formula  space group  system  method  surface energy per unit area [J m⁻²]
GaFeMn2  Imm2, no. 44  (1 1 2)-oriented surface  DFT-r2SCAN  1.7
Pt2RhCr  P4/mmm, no. 123  (0 0 1)-oriented surface  DFT-r2SCAN  2.3
GaZn3N3  R3m, no. 160  (10-11)-oriented surface  DFT-r2SCAN  1.3
Mn2CuNaSe3  Cmcm, no. 63  (0 1 0)-oriented surface  DFT-r2SCAN  0.4
Ru3BiO9  P3c1, no. 158  (10-10)-oriented surface  r²SCAN+rVV10  0.9
Ta4H3  I-43d, no. 220  (3 3 2)-oriented surface  DFT-r2SCAN  2.3
Li3WO5H  P6_3mc, no. 186  (10-11)-oriented surface  DFT-r2SCAN  0.4
dinickel phosphide  P-62m, no. 189  (10-10)-oriented surface, NM calculation  DFT-r2SCAN  1.3
MoRe3C2  P-6m2  (10-11) surface  DFT-r2SCAN  3.6
V7Ti4MgO16  R-3m, no. 166  (0001)-oriented surface  r²SCAN+U  1.8
Tl4In2Se5  P4132  (110) surface  r²SCAN+rVV10  0.1
As4Te4ICl3  R3m, no. 160  (11-20)-oriented surface  r²SCAN+rVV10  0.4